First-principles data

| Crystal | Symmetry | Case | Functional | Remark | Surface energy σ [J m⁻²] | observed |
|---|---|---|---|---|---|---|
| Ti6RhCu (100) surface | I4/mmm | film thickness 6.4 Å | GGA-PBEsol | - | 2.10 | - |
| Cu3Ge (311) surface | Pm-3m | film thickness 6.6 Å | HSE | doubtful: it includes the strain energy of another functional's geometry | 1.23 | - |
| La3Ti2N6 (101) surface | I4/mmm | film thickness 3.9 Å | r²SCAN | - | 1.18 | - |
| Ba2CuO4 (001) surface | I4/mmm | film thickness 19.1 Å | WC | doubtful | 0.41 | - |
| TiCu3Al2 (10-10) surface | P63/mmc | film thickness 3.5 Å | EAM (force field) | - | 1.51 | - |
| KAuO2 (100) surface | Cmcm | film thickness 8.7 Å | r²SCAN+D4 | - | 0.29 | - |
| V | Im-3m | (111) surface, 3.4 Å film | GGA-PBEsol | - | 2.88 | V (bcc, Im-3m): mean surface energy 2.5 J/m² |
| SrZn3 (100) surface | Pmmn | film thickness 6.4 Å | HSE | doubtful: it includes the strain energy of another functional's geometry | 0.71 | - |
| CoAg2Al2 (110) surface | I4mm | film thickness 14.6 Å | GGA-PBEsol | - | 1.35 | - |
| BaCu2In | R-3m | (11-20) surface, 4.5 Å film | HSE | doubtful: it includes the strain energy of another functional's geometry | 0.70 | - |
| Cd2ZnSSe2 (11-20) surface | P3m1 | film thickness 10.3 Å | optPBE-vdW | doubtful: it includes the strain energy of another functional's geometry | 0.42 | - |
| HgZnTe2 | I-42d | (110) surface, 13.4 Å film | Stillinger-Weber (force field) | - | 0.56 | - |
| LaRhNiSnAs (101) surface | P4/nmm | film thickness 11.9 Å | SevenNet-0 (machine-learned potential) | - | 0.78 | - |
| MgZn2O3 (10-10) surface | P-3m1 | film thickness 7.8 Å | MACE-MPA-0 (machine-learned potential) | - | 1.68 | - |
| Hf3Mn2Pd (101) surface | P4/mmm | film thickness 9.0 Å | MS-B86bl | doubtful: it includes the strain energy of another functional's geometry | 2.06 | - |
| BaMg2Au (11-20) surface | R3m | film thickness 9.6 Å | PET-OMAD-S (machine-learned potential) | - | 0.52 | - |